With r²SCAN, we obtain for the (001) facet of Mo₂TaRuSc₁₇O₃₆ (P1, No. 1) (remark: may be polar) a surface formation energy of 0.93 J/m2.
Calculations on Ni₁₂Ge₂As₂P₂H (P1, No. 1) (no spin) with r²SCAN yield a formation energy per atom of -0.27 eV atom⁻¹.
Calculations on the (001) facet of Zr₂HfSi (P4₂/n, No. 86) with r²SCAN yield a surface formation energy of 1.95 J/m2.
Calculations on Ga2S3 (Iba2) with r²SCAN yield a formation energy per atom of -0.76 eV atom⁻¹. In the lab, Ga2S3 (Cc) shows a formation enthalpy of -516.3 kJ/mol (298 K).
With G0W0 with spin-orbit coupling, we obtain for W₂TeSe₃ (P-6m2, No. 187) a theoretical VBM–CBM gap of 0.85 eV.
With r²SCAN+rVV10, we obtain for Sn₂AsTe (R-3m, No. 166) a shear modulus G of 16 GPa and a Young's modulus E of 43 GPa.
With r²SCAN, we obtain for Fe₆Ge₂B (P-62m, No. 189) a highest magnetic moment on any atom of 2.51 Bohr magnetons, a magnetisation μ0M of 1.56 T, an absolute spin polarisation at the Fermi level of 72 % and a FM stabilisation energy against the most favourable competing order of 38 meV per magnetic atom.
With r²SCAN+rVV10, we obtain for RbH₃N₄O₁₂ (R3, No. 146) a shear modulus G of 4 GPa and a Young's modulus E of 10 GPa.
Calculations on Sn2GeO6 (P42/mnm) with HSE06 yield a theoretical minimum vertical gap between the valence and conduction bands of 2.98 eV and a theoretical band gap in the presence of spin-orbit coupling of 2.98 eV.
With r²SCAN+U, we obtain for Lu3HfV4O12 (P21/m) (remark: the magnetic order is undecided) a highest magnetic moment on any atom of 1.97 Bohr magnetons, a magnetisation μ0M of 0.27 T and a FM stabilisation energy against the most favourable competing order of -5 meV per magnetic atom.
Calculations on MgHfS3 (C2/m) with r²SCAN yield a formation energy per atom of -1.73 eV atom⁻¹.
Calculations on Mn₄Cu₆Sr₃Ba₃O₈S₆ (P1, No. 1) with r²SCAN+U yield a total magnetic moment per atom of 0.00 μB/atom.
Calculations on InGaHf2Se6 (P3m1) with r²SCAN+rVV10 yield a mean atomic volume of 25.8 Å³/atom.
Calculations on Mg₄BiSe₂I (I-4, No. 82) with r²SCAN yield a mean atomic volume of 31.2 Å³/atom.
Calculations on Mg2RuSi2 (C2/m) with r²SCAN yield a total magnetic moment per atom of 0.00 μB/atom.
Calculations on the (101) surface of Cs7SbTe2 (Immm) with r²SCAN+rVV10 yield a χ (semilocal DFT) of 1.03 eV and a semi-local DFT ionization potential (IP) of 1.67 eV.
With r²SCAN, we obtain for the (11-20) facet of Mg₉Ge₂S₈ (R3m, No. 160) an IP of 4.45 eV.
Calculations on Ni₂BaP₄ (Immm, No. 71) with r²SCAN yield a formation energy per atom of -0.76 eV atom⁻¹.
Calculations on ScSbSe₃ (R3m, No. 160) with r²SCAN+rVV10 yield a total magnetic moment per atom of 0.00 μB/atom.
With r²SCAN, we obtain for the (11-22) facet of Ta₂Hf₃Si₃ (P6₃/mcm, No. 193) a surface formation energy of 2.30 J/m2.
With r²SCAN+rVV10, we obtain for SnCaTe₂ (Cmcm, No. 63) a formation energy per atom of -1.04 eV atom⁻¹.
With r²SCAN+U, we obtain for Mn2ScTaO6 (R3) a mean atomic volume of 11.8 Å³/atom.
With r²SCAN+U, we obtain for Ta₂Sn₂Cu₃O₁₂ (Pn-3, No. 201) a mean atomic volume of 11.4 Å³/atom.
Calculations on SiS₂ (P-31c, No. 163) with r²SCAN+D4 yield a total magnetic moment per atom of 0.00 μB/atom.
Calculations on the (11-2) facet of FeSiB (C2/m, No. 12) with r²SCAN yield a surface formation energy of 1.99 J/m2.
Calculations on AlV₄Si₂As₅ (Cmm2, No. 35) with r²SCAN yield a mean atomic volume of 14.8 Å³/atom.
Calculations on Sr7EuAg8(AsO4)8 (Cm) with r²SCAN yield a volumetric mass density of 5.46 g/cc, an energy relative to the most stable decomposition products of 51 meV per atom and a cohesive energy of 4.52 eV atom⁻¹.
With r²SCAN, we obtain for NbCoO₄ (C2/m, No. 12) a theoretical VBM–CBM gap of 1.16 eV.
With r²SCAN, we obtain for Sc2TaAlC2 (P63/mmc) a formation energy per atom of -0.72 eV atom⁻¹.
With r²SCAN+rVV10, we obtain for SrBa₂Na₆Te₆ (R-3, No. 148) a bulk modulus K of 27 GPa.
With r²SCAN, we obtain for Co₂CaGe₂ (I4/mmm, No. 139) (remark: the magnetic order is undecided) a highest magnetic moment on any atom of 0.55 Bohr magnetons, a magnetisation μ0M of 0.00 T, an absolute spin polarisation at the Fermi level of 0.00 % and a FM stabilisation energy against the most favourable competing order of -1 meV per magnetic atom.
With r²SCAN+rVV10, we obtain for the (100) facet of B-Nb₂O₅ (C2/c, No. 15) a surface formation energy of 1.17 J/m2.